HSE06 run on K8SrCaW4ReO20(AsO4) (space group No. 1) finished: computed band gap = 4.30 eV
r2SCAN run on VNiC (space group No. 147) finished: computed band gap = 0.00 eV
HSE06 run on TiMo6Se8 (space group P-1) finished: computed band gap = 0.33 eV
r2SCAN run on YZn4Ge2 (space group No. 166) finished: computed band gap = 0.00 eV
HSE06 run on BaLaNbVO6 (space group No. 148) finished: computed band gap = 1.63 eV
r²SCAN+rVV10 run on Ga4Bi3Sb (space group No. 215) finished: computed band gap = 0.00 eV
r2SCAN run on Rb5ZnGeBr3 (space group No. 123) finished: computed band gap = 0.00 eV
r²SCAN+rVV10 run on Bi (space group P-3c1) finished: computed band gap = 0.00 eV; vs expt.: Bi (phase not stated): band gap = 0.8 eV (monolayer, planar honeycomb bonded to SiC(0001), topologically nontrivial gap)
r²SCAN+U run on TiW2O6 (space group No. 136) finished: computed band gap = 0.90 eV
r2SCAN run on Zr4PtSi4 (space group No. 14) finished: computed band gap = 0.00 eV
HSE06 run on Ag2BiXeF11 (space group No. 15) finished: computed band gap = 1.31 eV
r²SCAN+rVV10 run on PtIrBr7 (space group No. 12) finished: computed band gap = 1.05 eV
r2SCAN run on MgHfAl (space group No. 174) finished: computed band gap = 0.00 eV
DD-r²SCANH with spin-orbit coupling run on Bi2O3 (space group No. 143) finished: computed band gap = 3.82 eV; vs expt.: Bi2O3 (phase not stated): band gap = 2.8 eV (300 K, direct)
r²SCAN+rVV10 run on Rb6Hg3PbSn2 (space group No. 63) (remark: without spin-orbit coupling) finished: computed band gap = 0.00 eV
HSE06 run on V3O4 (space group No. 109) finished: computed band gap = 1.59 eV
r2SCAN run on Hf7Co6Cu2Sb8 (space group Imm2) finished: computed band gap = 0.78 eV
r²SCAN+rVV10 run on Au2SbO3 (space group No. 12) finished: computed band gap = 0.00 eV
HSE06+D3 run on Tl4In2Se5 (space group No. 14) finished: computed band gap = 0.81 eV
GW (G0W0 from HSE06) run on BePdW2O8 (space group P42/m), start: HSE06 finished: computed band gap = 5.07 eV
r2SCAN run on Sr3Nb2As4 (space group No. 26) finished: computed band gap = 0.00 eV
r2SCAN run on MgBe8P6 (space group No. 10) finished: computed band gap = 1.16 eV
r2SCAN run on Mg2PdPt (space group No. 225) finished: computed band gap = 0.00 eV
r2SCAN run on Th2NiP2 (space group No. 194) finished: computed band gap = 0.00 eV
r²SCAN+rVV10 run on Si2CO2 (space group No. 62) finished: computed band gap = 4.81 eV
r²SCAN+rVV10 run on Cu2MnV3S8 (space group R-3m) finished: computed band gap = 0.00 eV
r²SCAN+rVV10 run on MgB4O7 (space group No. 45) finished: computed band gap = 6.03 eV
r2SCAN run on Nb3Mn3ZnSi2 (space group No. 62) finished: computed band gap = 0.00 eV
r2SCAN run on CuGaO3 (space group No. 71) finished: computed band gap = 0.00 eV
HSE06 run on CsAgMoS4 (space group No. 85) finished: computed band gap = 1.99 eV
DD-RSH-CAM with spin-orbit coupling run on Cd3Pt(OH)6F2 (space group C2/m) finished: computed band gap = 5.52 eV
r²SCAN+rVV10 run on PSe2 (space group No. 4) finished: computed band gap = 1.12 eV